We ran r2SCAN+rVV10 on a neutral Te antisite on the Se site (site 4 of 4) in trigonal TiMo3Se4Te4 in P3m1, trigonal (36-atom supercell) and found that its mean outward shift of the defect site's first shell of neighbours is 0.092 Å and its largest shift of a host atom is 0.106 Å.